CoPd3Ni3 (space group Imm2), (110)-oriented surface, 10.6 Å slab by DFT-PBEsol → net magnetic moment μ 0.74 μ_B/atom
MnSeO4 (space group Cmcm) by DFT-PBEsol → net magnetic moment μ 0.83 μ_B/atom
Fe2Co3Pt2 (space group C2/m) by DFT-PBEsol → net magnetic moment μ 1.58 μ_B/atom
Fe2NiP (space group I-4), (110) surface, 12.5 Å film by DFT-r2SCAN → net magnetic moment μ 1.28 μ_B/atom
Ti5Mn4Fe (space group P4/mmm), (101)-oriented surface, 11.5 Å slab by DFT-PBEsol → net magnetic moment μ 0.36 μ_B/atom
Ni8Ga2Sb, (001)-oriented film, roughly 11 angstroms thick, using the ordered phase's crystallographic axes, outermost nickel atoms replaced by cobalt by DFT-HSE06 → net magnetic moment μ 0.46 μ_B/atom
scheelite-type ErVO4, (001)-oriented surface, 5.5 Å slab by DFT-r2SCAN → net magnetic moment μ 0.50 μ_B/atom
Sc6CoNiIn4 (space group I4/mmm) by DFT-r2SCAN → net magnetic moment μ 0.04 μ_B/atom
V2Ti2O7 (space group P-1), (010) surface, 15.0 Å film by SCAN+rVV10 → net magnetic moment μ 0.36 μ_B/atom
KRhF6 (space group R-3m), (11-20)-oriented surface, 3.8 Å slab by DFT-PBEsol → net magnetic moment μ 0.25 μ_B/atom
CrIrGa2 (space group Fm-3m), (110)-oriented surface, 6.4 Å slab by DFT (LDA) → net magnetic moment μ 0.84 μ_B/atom
RhNi3, (100)-oriented film, approximately 8 Å in thickness, {0001}-oriented in the parent hexagonal frame, palladium in place of the outermost nickel by MGGAC → net magnetic moment μ 0.64 μ_B/atom
CrRuIrGa (space group F-43m), (110) surface, 6.3 Å film by DFT-PBEsol (remark: not the ground state) → net magnetic moment μ 0.45 μ_B/atom
TlCuBiCl6 (space group C2), (100)-oriented surface, 10.4 Å slab by DFT-r2SCAN → net magnetic moment μ 0.11 μ_B/atom
La3Mn2N5 (space group Immm), (100)-oriented surface, 5.4 Å slab by DFT-r2SCAN (remark: not the ground state) → net magnetic moment μ 0.51 μ_B/atom
MnReIr8 (space group P4/m) by DFT-HSE06 → net magnetic moment μ 0.38 μ_B/atom
BaCoTaO5 (space group C2/c) by DFT-PBEsol → net magnetic moment μ 0.50 μ_B/atom
Co3Ni8 (space group C2/m), (100) surface, 11.3 Å film by DFT-PBEsol → net magnetic moment μ 0.97 μ_B/atom
VPtSe3Te (space group Pm), nanosheet, 2-layer slab by r²SCAN+D3(BJ) → net magnetic moment μ 0.17 μ_B/atom
MnCo3Ga4 (space group P4/mmm), (110)-oriented surface, 7.9 Å slab by DFT-r2SCAN → net magnetic moment μ 0.59 μ_B/atom
Nb2TiVO8 (space group Imm2), (100)-oriented surface, 10.0 Å slab by DFT-HSE06 (remark: doubtful: a label or description may not fit the structure that was computed) → net magnetic moment μ 0.25 μ_B/atom
TiVRhGa (space group F-43m), (110) surface, 6.5 Å film by DFT-PBEsol → net magnetic moment μ 0.58 μ_B/atom
NaCl-type NpS, (001)-oriented surface, 13.5 Å slab by DFT-r2SCAN → net magnetic moment μ 2.13 μ_B/atom
MnFe2Ni3 (space group C2/m) by DFT-r2SCAN → net magnetic moment μ 1.93 μ_B/atom
RuCoNi2 (space group P-6m2), (11-20)-oriented surface, 7.6 Å slab by BEEF-vdW → net magnetic moment μ 0.78 μ_B/atom
Cs2MnF2Cl4 (space group I4/mmm), (100)-oriented surface, 6.9 Å slab by DFT-r2SCAN → net magnetic moment μ 0.33 μ_B/atom
AmI2 (space group P2_1/c), (001)-oriented surface, 11.4 Å slab by DFT-HSE06 → net magnetic moment μ 2.33 μ_B/atom
MgYCo4 (space group F-43m) by DFT-PBEsol → net magnetic moment μ 0.77 μ_B/atom
Mg3Sc4Rh (space group P4/mmm) by DFT-HSE06 (remark: doubtful) → net magnetic moment μ 0.02 μ_B/atom
Co5BSi2 (space group I4/mcm), (101) surface, 7.7 Å film by DFT-r2SCAN → net magnetic moment μ 0.69 μ_B/atom
CoAg3Cu2 (space group P3m1), (11-20)-oriented surface, 5.4 Å slab by DFT-PBEsol → net magnetic moment μ 0.29 μ_B/atom
Co2Ni, (001) film, about 10 Å thick ({100} on the underlying cubic axes), with Ru for the outermost Co by DFT-r2SCAN → net magnetic moment μ 1.49 μ_B/atom